upward diffusion of subsurface fluorine at the Ni/Si-terminated (111) facet of NiSi, axes b < a < c, the most weakly bound atom of an adsorbed layer of 10.4 F atoms/nm² (8 per cell), with the others left on the surface, from its most stable site up to 2.15 Å deep to that on the surface by RPBE + harmonic transition-state theory on rescaled rev-vdW-DF2 geometries and vibrations (remark: not checked against measurements; metastable, as a structure with another adatom moved lies lower; the saddle leads to a state with another adatom moved) → log₁₀(k/s⁻¹) at 200 °C 11.2, log₁₀(k/s⁻¹) at 300 °C 11.5, log₁₀(k/s⁻¹) at 400 °C 11.7
inward diffusion of O at the W(100) surface, 1.2 O atoms/nm², from its most stable site on the surface to that up to 2.15 Å deep by BEEF-vdW + harmonic transition-state theory on rescaled rev-vdW-DF2 geometries and vibrations (remark: the same calculation in rev-vdW-DF2 missed its lab check) → log₁₀(k/s⁻¹) at 200 °C -40.7, log₁₀(k/s⁻¹) at 300 °C -31.5, log₁₀(k/s⁻¹) at 400 °C -24.9
gas-phase reaction Zn(C2H5)2 → ZnH(C2H5) + C2H4 by transition-state theory on PBE0-D3(BJ) with Lindemann falloff (remark: the same calculation in ωB97M-V missed its lab check on main-group rates) → base-10 logarithm of the reaction rate constant in s⁻¹ at 300 °C in N2 at 100 Pa -4.4
glassy GeSe2, reaction Ge-Se + HF → Ge-F + H-Se of one molecule with one Ge-Se bond, at one 2.56 Å bond picked for a low transition state, with the attacked Ge bonded to 2 Se, and the leaving Se to 2 Ge at an angle of 111° to the bond by transition-state theory on r²SCAN+rVV10 (remark: not checked against measurements; a learned potential made the glass; other bonds change too; may be several orders of magnitude too high; no tunnelling or back reaction) → log₁₀ k (k in s⁻¹, from the reactant complex, 25 °C) 4.2, base-10 logarithm of the per-bond reaction rate in s⁻¹ under equilibrium with the gas phase (p = 1 bar, T = 25 °C) -0.7
amorphous Si28B24N54C8H10 cell representing SiBCN with 8 at.% H, reaction Si-C + CH3OH → Si-OCH3 + H-C of one molecule with one Si-C bond, at one 1.81 Å bond picked as typical, with the attacked Si bonded to 2 N and 2 C, and the leaving C to 2 B and 2 Si at angles of 81°, 104° and 132° to the bond by transition-state theory on r²SCAN+rVV10 (remark: not checked against measurements; the glass is a bond-switching model; other bonds change too; this glass's gap and easiest reactions may be those of defects; may be several orders of magnitude too high; rough, as the saddle's unstable mode wasn't resolved; the attacked bond doesn't fully break; no tunnelling or back reaction) → log₁₀ k (k in s⁻¹, from the reactant complex, 25 °C) -35.5, base-10 logarithm of the per-bond reaction rate in s⁻¹ under equilibrium with the gas phase (p = 1 bar, T = 25 °C) -35.5
H outdiffusion at Ru(10-15) (stepped surface), the most weakly bound atom of an adsorbed layer of 9.9 H atoms/nm² (10 per cell), with the others left on the surface, from its most stable site up to 2.15 Å deep to that on the surface, no tunneling by BEEF-vdW + harmonic transition-state theory on rescaled rev-vdW-DF2 geometries and vibrations (remark: not checked against measurements) → log₁₀(k/s⁻¹) at 200 °C 8.8, log₁₀(k/s⁻¹) at 300 °C 9.5, log₁₀(k/s⁻¹) at 400 °C 10.1
glassy La2Si2O7, reaction Si-O + HF → Si-F + H-O of one molecule with one Si-O bond, at one 1.64 Å bond picked for a low product, with the attacked Si bonded to 4 O, and the leaving O to 1 Si and 2 La at angles of 96° and 108° to the bond by transition-state theory on r²SCAN+rVV10 (remark: not checked against measurements; a learned potential made the glass; other bonds change too; may be several orders of magnitude too high; the search is unsure in glasses with a metal; the highest of 2 saddles; includes the molecule's move from another atom, where it may react more easily; rough, as the saddle's unstable mode wasn't resolved; a higher saddle may lie on the way; no tunnelling or back reaction) → log₁₀ k (k in s⁻¹, from the reactant complex, 25 °C) -7.0
inward diffusion of Cl on Si/Ti-terminated TiSi2 (C54) (131), axes a < b < c, 1.4 Cl atoms/nm², from its most stable site on the surface to that 2.15 to 4.3 Å deep by r²SCAN+rVV10 + harmonic transition-state theory on rescaled rev-vdW-DF2 geometries and vibrations (remark: not checked against measurements; rough, as the saddle is mainly a motion of other atoms; the saddle leads to a state with a displaced host atom) → log₁₀(k/s⁻¹) at 200 °C -61.4, log₁₀(k/s⁻¹) at 300 °C -48.7, log₁₀(k/s⁻¹) at 400 °C -39.8
hydrogenated amorphous silicon carbide (SiC:H) with 42% H (modelled as Si40C44H60), reaction Si-Si + H2S → Si-SH + H-Si of one molecule with one Si-Si bond, at one 2.39 Å bond picked for a low product, with the attacked Si bonded to 2 C and 2 Si, and the leaving Si to 1 H, 2 C and 1 Si at angles of 98°, 116° and 116° to the bond by transition-state theory on r²SCAN+rVV10 (remark: not checked against measurements; the glass is a bond-switching model; other bonds change too; may be several orders of magnitude too high; no tunnelling or back reaction) → log₁₀ k (k in s⁻¹, from the reactant complex, 25 °C) -12.7, base-10 logarithm of the per-bond reaction rate in s⁻¹ under equilibrium with the gas phase (p = 1 bar, T = 25 °C) -27.1
glassy Hf2Si2O5N2, reaction Si-O + NH3 → Si-NH2 + H-O of one molecule with one Si-O bond, at one 1.65 Å bond picked as typical, with the attacked Si bonded to 2 O and 2 N, and the leaving O to 1 Si and 2 Hf at angles of 85° and 133° to the bond by transition-state theory on r²SCAN+rVV10 (remark: not checked against measurements; a learned potential made the glass; other bonds change too; the search is unsure in glasses with a metal; the highest of 2 saddles; includes the molecule's move from another atom, where it may react more easily; a higher saddle may lie on the way; no tunnelling or back reaction) → log₁₀ k (k in s⁻¹, from the reactant complex, 400 °C) -1.5, log₁₀ k (k in s⁻¹, from the reactant complex, 900 °C) 4.8
amorphous As2Se3, reaction As-Se + HCl → As-Cl + H-Se of one molecule with one As-Se bond, at one 2.42 Å bond picked as typical, with the attacked As bonded to 3 Se, and the leaving Se to 2 As at an angle of 100° to the bond by transition-state theory on r²SCAN+rVV10 (remark: not checked against measurements; a learned potential made the glass; may be several orders of magnitude too high; a higher saddle may lie on the way; no tunnelling or back reaction) → log₁₀ k (k in s⁻¹, from the reactant complex, 25 °C) 6.0, base-10 logarithm of the per-bond reaction rate in s⁻¹ under equilibrium with the gas phase (p = 1 bar, T = 25 °C) -15.5
inward diffusion of H at the stepped Rh(211) surface, 1.4 H atoms/nm², from its most stable site up to 2.15 Å deep to that 2.15 to 4.3 Å deep, no tunneling by r²SCAN+rVV10 + harmonic transition-state theory on rescaled rev-vdW-DF2 geometries and vibrations (remark: the same calculation in rev-vdW-DF2 missed its lab check; the slab may have a lower magnetic state) → log₁₀(k/s⁻¹) at 200 °C 6.3, log₁₀(k/s⁻¹) at 300 °C 7.5, log₁₀(k/s⁻¹) at 400 °C 8.3
the gas-phase reaction CH3CH2N(CH3)CH3 → HN(CH3)2 + C2H4 by transition-state theory on ωB97M-V//PBE0-D3(BJ) with Lindemann falloff (remark: this method missed its lab check on main-group rates) → base-10 logarithm of the reaction rate constant in s⁻¹ at 300 °C in N2 at 100 Pa -11.5
upward diffusion of subsurface phosphorus at the Al/Sc-terminated (111) facet of Al3Sc, 1.1 P atoms/nm², from its most stable site up to 2.15 Å deep to that on the surface by BEEF-vdW + harmonic transition-state theory on rescaled rev-vdW-DF2 geometries and vibrations (remark: not checked against measurements; a host atom moved far off its site; metastable, as a structure with a displaced host atom lies over 1 eV lower; the saddle leads to a state with a displaced host atom) → log₁₀(k/s⁻¹) at 200 °C 11.9, log₁₀(k/s⁻¹) at 300 °C 12.1, log₁₀(k/s⁻¹) at 400 °C 12.2
glassy InGaZnO4, reaction Zn-O + NH3 → Zn-NH2 + H-O of one molecule with one Zn-O bond, at one 1.95 Å bond picked for a low transition state and for a low product, with the attacked Zn bonded to 4 O, and the leaving O to 2 Zn, 1 Ga and 1 In at angles of 90°, 104° and 157° to the bond by transition-state theory on r²SCAN+rVV10 (remark: not checked against measurements; a learned potential made the glass; other bonds change too; the search is unsure in glasses with a metal; includes the molecule's move from another atom, where it may react more easily; rough, as the saddle's unstable mode wasn't resolved; the attacked bond doesn't fully break; a higher saddle may lie on the way; no tunnelling or back reaction) → log₁₀ k (k in s⁻¹, from the reactant complex, 400 °C) 7.0, log₁₀ k (k in s⁻¹, from the reactant complex, 900 °C) 9.6